Ba2ScSbO6 in Fm-3m was studied in r2SCAN, where its formation energy equals -3.0 eV/atom.
Within LDA, LaTi2ScO6 in Cm (remark: doubtful: it includes the strain energy of another functional's geometry) is found to have a formation energy of -3.4 eV/atom.
Within optB88-vdW, SnHgSeTe in R3m (remark: doubtful: it includes the strain energy of another functional's geometry) is found to have a formation energy of -0.2 eV/atom.
Within SevenNet-0+D3(BJ) (machine-learned potential), SrBaTi2O6 in Amm2 is found to have a formation energy of -3.2 eV/atom.
Within PBEsol, PdNi in P-3m1 is found to have a formation energy of 0.1 eV/atom.
Sr2TiSnO6 in I4/m was studied in PBEsol, where its formation energy equals -2.8 eV/atom.
Ge4SSe7 in C2 was studied in PET-OMat-S+D3(BJ) (machine-learned potential) (remark: doubtful: it relaxed to a cell whose proportions differ from the given one's by over 8%), where its formation energy equals -0.3 eV/atom.
delta′-niobium nitride in P6_3/mmc was studied in optB88-vdW, where its formation energy equals -1.3 eV/atom. When NbN (phase not stated) is measured, the formation enthalpy is -56.2 kcal/mol (298 K).
Within PBEsol, Na2Li2OSe in R-3m is found to have a formation energy of -1.1 eV/atom.
Within PET-OMat-S (machine-learned potential), Cu4BN2Cl in P4/mmm is found to have a formation energy of 0.1 eV/atom.
Within LDA, ScBiAl2O6 in P4/mmm is found to have a formation energy of -2.9 eV/atom.
cubic zirconia was studied in PBE, where its formation energy equals -3.4 eV/atom. In experiments on ZrO2 (phase not stated), the formation enthalpy is -3.731 eV/atom (298 K).
Within LDA, Al3AsSb2 in P3m1 is found to have a formation energy of -0.3 eV/atom.
Within SevenNet-0+D3(BJ) (machine-learned potential), Ga4AlN5 in R3m is found to have a formation energy of -0.8 eV/atom.
Within SCAN, Ga4Al4N7P in Cm (remark: doubtful: it includes the strain energy of another functional's geometry) is found to have a formation energy of -1.0 eV/atom.
Si2GeP4 in P2_1/m was studied in MACE-MPA-0 (machine-learned potential), where its formation energy equals 0.1 eV/atom.
MoPAs in Cmc21 was studied in PET-OMAD-S (machine-learned potential), where its formation energy equals -0.5 eV/atom.
Sn3SSeTe in Cm was studied in PET-OMAD-S (machine-learned potential), where its formation energy equals -0.4 eV/atom.
Within PBEsol, Sc3AlN4 in R-3m is found to have a formation energy of -1.9 eV/atom.
Within vdW-DF-cx, ThGa2C in R-3m (remark: doubtful: it includes the strain energy of another functional's geometry) is found to have a formation energy of 0.1 eV/atom.
Within PBE, AgCuHgI4 in P222 is found to have a formation energy of -0.4 eV/atom.
CaSrSn2O6 in P4/mmm was studied in PBE (remark: doubtful: it includes the strain energy of another functional's geometry), where its formation energy equals -2.0 eV/atom.
Within MACE-MPA-0 (machine-learned potential), Cu2AuAl in Fm-3m is found to have a formation energy of -0.2 eV/atom.
PbCdTe2 in P-6m2 was studied in LDA (remark: doubtful: it includes the strain energy of another functional's geometry), where its formation energy equals -0.1 eV/atom.